DFT results

When a free-standing [111] nanowire (d = 0.61 nm) of scandium trialuminide (Al₃Sc) in Pm-3m (12 atoms per unit cell, composition Al₉Sc₃, T = 300 K, transport along the wire axis) is calculated with RPBE on rescaled r2SCAN geometries (remark: not checked against measurements; functionals differ widely on its moments), the ballistic conductance Gb is 1.84 G₀, the ballistic conductance normalised to cross-sectional area is 0.480 ×10¹⁵ S/m², the bulk-normalized ballistic conductance per area is 0.897, the electrical conductivity normalized to the bulk value for the same constant relaxation time is 0.450 and the majority-spin fraction of the ballistic conductance is 30 %.
We ran RPBE//r2SCAN+rVV10 on the etch step *Mo + *Cl → MoCl(g) (the Mo is an adatom, and takes Cl from the terrace) on Mo(110) with 0.9 Cl/nm² on the terrace (periodic surface cell, 1.12 nm² in area) (remark: not checked against measurements) and found that its reaction energy with the products still adsorbed is 0.53 eV.
When the gas-phase reaction Zr(NEtMe)4 → Zr(NHMe)(NEtMe)3 + C2H4 is calculated with transition-state theory on r2SCAN-D4//PBE0-D3(BJ) (remark: not checked against measurements), the log10[k∞(200 °C)/s⁻¹] is -15.4, the log10[k∞(300 °C)/s⁻¹] is -10.4 and the log10[k∞(400 °C)/s⁻¹] is -6.9.
We ran RPBE//rev-vdW-DF2 on HCO adsorbed on the Rh(111) surface precovered with 6.0 × 10^14 CO/cm² (slab area 1.01 × 10⁻¹⁴ cm² per cell) (remark: the same calculation in rev-vdW-DF2 missed its lab check on clean surfaces; an adsorbed state may be short-lived) and found that its adsorption energy penalty vs. the clean surface (positive = weaker binding) is 0.10 eV.